Calculated properties

cubic La3SmN4 (space group Pm-3m, no. 221) by hybrid DFT (HSE06) (remark: doubtful: the run may have ended in a false, metastable or unconverged electronic or spin state) -> K0 112 GPa
ZrSnS3Se (space group P3m1), Ta substituting for Zr (site 2 of 2), 1 in 6 by r2SCAN+D3(BJ) -> energy of substitution 2.2 eV
α-cristobalite SiO2 (space group P41212), Pd substituting for Si, 1 in 8 by rVV10 -> total spin magnetic moment of the cell 2.001 Bohr magnetons, largest single-site spin moment (m_max) 0.740 Bohr magnetons
SrZn2InGa (space group I4mm), neutral Zn-on-Sr antisite, 25-atom cell by DFT (r2SCAN) -> average outward displacement of the defect's nearest neighbors -0.002 Å, maximum host-atom displacement Δr_max 0.273 Å
D019 trititanium aluminide, Ir substitutional on Ti, site fraction 1/18 by DFT (r2SCAN) -> energy of substitution -1.0 eV
trigonal Cs2CaCdI6 (space group P-3m1, no. 164), (10-10) face, d_slab = 14.3 Å by PET-OMat-S (machine-learned potential) -> surface energy 0.0 J/m²
tetragonal Ca2ScRh7P3 (space group I-4m2, no. 119), neutral P vacancy defect (5-fold site), vs. pure elements, 26 atoms/cell by DFT (PBEsol) -> ΔEf 4.2 eV
tetragonal Rh3CuAl2 (space group P4/mmm, no. 123), Si substitutional on Al, site fraction 1/8 by DFT (r2SCAN) -> electronic DOS in a window of about ±0.4 eV centered on the Fermi energy 0.470 states/eV per atom